First-principles data

Calculations on Ge5SSeTe3 [#8] (-2% (001) biaxial strain) with HSE yield a maximum first-shell bond length around tellurium of 3.210 Å and an out-of-plane strain ε⊥ for the (001) orientation of 1.709 %.
With GGA-PBEsol, we obtain for MnTe [#36] (-1.2% (100) biaxial strain) a maximum first-shell bond length around tellurium of 2.658 Å and an out-of-plane strain ε⊥ for the (100) orientation of 1.420 %.
With r²SCAN+D3(BJ), we obtain for TiZrTe4 [#10] (+2.4% (100) biaxial strain) a maximum first-shell bond length around tellurium of 2.900 Å and an out-of-plane strain ε⊥ for the (100) orientation of -1.361 %.
With HSE, we obtain for CsAuMgTe2 [Cmme] (-3% biaxial strain in the (010) plane) a maximum first-shell bond length around tellurium of 2.821 Å and an out-of-plane strain ε⊥ for the (010) orientation of 2.452 %.
Calculations on Ba4SeTe3 [Pmmm] (-2.4% biaxial strain in the (001) plane) with r²SCAN yield a maximum first-shell bond length around tellurium of 3.565 Å and an out-of-plane strain ε⊥ for the (001) orientation of 1.794 %.
Calculations on CdZn3S3Te [Cm] (+1.5% uniaxial strain along [100]) with HSE yield a maximum first-shell bond length around tellurium of 2.720 Å and an average transverse strain of -0.461 %.
Calculations on Ag2Ga2S3Te [C2] (-3% biaxial strain in the (001) plane) with HSE yield a maximum first-shell bond length around tellurium of 2.784 Å and an out-of-plane strain ε⊥ for the (001) orientation of 3.057 %.
With r²SCAN, we obtain for Ga2SeTe2 [#44] (+1% (001) biaxial strain) a maximum first-shell bond length around tellurium of 2.680 Å and an out-of-plane strain ε⊥ for the (001) orientation of -0.858 %.
Calculations on Tl3YAc2Te6 [#12] (+2% (010) biaxial strain) with HSE yield a maximum first-shell bond length around tellurium of 3.742 Å and an out-of-plane strain ε⊥ for the (010) orientation of -1.245 %.
With r²SCAN, we obtain for LaTe2 [C2/m] (+0.75% uniaxial strain along [100]) a maximum first-shell bond length around tellurium of 3.356 Å.
With r²SCAN, we obtain for ZnHg3Te4 [#6] (-3.6% axial strain in the [100] direction) a maximum first-shell bond length around tellurium of 2.861 Å and an average transverse strain of 0.993 %.
With HSE, we obtain for InAgTe2O8 [#12] (-1.5% (001) biaxial strain) a maximum first-shell bond length around tellurium of 1.820 Å and an out-of-plane strain ε⊥ for the (001) orientation of 1.248 %.
With HSE, we obtain for Zr2CaTeO8 [#65] (-1.5% (001) biaxial strain) a maximum first-shell bond length around tellurium of 1.938 Å and an out-of-plane strain ε⊥ for the (001) orientation of 1.020 %.
With r²SCAN, we obtain for HgSc2Se2Te2 [C2] (+1.5% biaxial strain in the (001) plane) a maximum first-shell bond length around tellurium of 2.816 Å and an out-of-plane strain ε⊥ for the (001) orientation of -1.277 %.
With r²SCAN+D3(BJ), we obtain for WSeTe [#12] (-2% (100) biaxial strain) a maximum first-shell bond length around tellurium of 2.806 Å and an out-of-plane strain ε⊥ for the (100) orientation of 1.846 %.
Calculations on Bi4Te3S3 [#31] with r²SCAN+D3(BJ) yield a maximum first-shell bond length around tellurium of 3.359 Å.
With r²SCAN+D3(BJ), we obtain for Sb4Se4TeS [#10] (-1.5% (001) biaxial strain) a maximum first-shell bond length around tellurium of 3.095 Å and an out-of-plane strain ε⊥ for the (001) orientation of 1.512 %.
With r²SCAN+D3(BJ), we obtain for Zn6Te5S [#8] (+2% (001) biaxial strain) a maximum first-shell bond length around tellurium of 2.823 Å and an out-of-plane strain ε⊥ for the (001) orientation of -1.376 %.
With HSE, we obtain for Zn2Cd3Se2Te3 [#44] (-1% (010) biaxial strain) a maximum first-shell bond length around tellurium of 2.799 Å and an out-of-plane strain ε⊥ for the (010) orientation of 0.871 %.
Calculations on SnIrTe [#14] (-1.5% (001) biaxial strain) with r²SCAN yield a maximum first-shell bond length around tellurium of 2.906 Å and an out-of-plane strain ε⊥ for the (001) orientation of 0.896 %.
With rVV10, we obtain for SbNTe [P21/c] (+2% biaxial strain in the (001) plane) a maximum first-shell bond length around tellurium of 2.949 Å and an out-of-plane strain ε⊥ for the (001) orientation of -1.168 %.
Calculations on Hf6TeSe3 [#38] (+1% (001) biaxial strain) with r²SCAN+D3(BJ) yield a maximum first-shell bond length around tellurium of 3.092 Å and an out-of-plane strain ε⊥ for the (001) orientation of -0.897 %.
With r²SCAN, we obtain for Ag4TeS7 [#1] (+3.6% (001) biaxial strain) a maximum first-shell bond length around tellurium of 2.415 Å and an out-of-plane strain ε⊥ for the (001) orientation of -3.011 %.
Calculations on AuAgY2Ca2Te6 [#38] (-2% (001) biaxial strain) with r²SCAN yield a maximum first-shell bond length around tellurium of 3.286 Å and an out-of-plane strain ε⊥ for the (001) orientation of 1.609 %.
Calculations on CdCu2GeSeTe3 [#8] (-1.5% (001) biaxial strain) with r²SCAN yield a maximum first-shell bond length around tellurium of 2.828 Å and an out-of-plane strain ε⊥ for the (001) orientation of 1.869 %.
With r²SCAN, we obtain for Sc4Se3STe2 [#5] (-2% (010) biaxial strain) a maximum first-shell bond length around tellurium of 2.913 Å and an out-of-plane strain ε⊥ for the (010) orientation of 1.615 %.
Calculations on Zn3MgS2Te2 [#5] (-1.6% axial strain in the [100] direction) with HSE yield a maximum first-shell bond length around tellurium of 2.760 Å and an average transverse strain of 0.539 %.
Calculations on Mg2CdZnTe4 [Pmm2] with r²SCAN yield a maximum first-shell bond length around tellurium of 2.844 Å.
Calculations on GaAlTe3 [#9] (-1% (100) biaxial strain) with HSE yield a maximum first-shell bond length around tellurium of 2.687 Å and an out-of-plane strain ε⊥ for the (100) orientation of 0.331 %.
With r²SCAN+D3(BJ), we obtain for MoV2Te6 [#12] (-0.75% axial strain in the [010] direction) a maximum first-shell bond length around tellurium of 2.828 Å and an average transverse strain of 0.140 %.
With r²SCAN+rVV10, we obtain for PtTe5 [#65] (at a pressure of 4.5 GPa) a maximum first-shell bond length around tellurium of 3.195 Å and a ΔV/V0 of -9.007 %.
With r²SCAN+D3(BJ), we obtain for InSiTe2S [#5] (at a pressure of 2 GPa) a maximum first-shell bond length around tellurium of 2.501 Å and a ΔV/V0 of -6.346 %.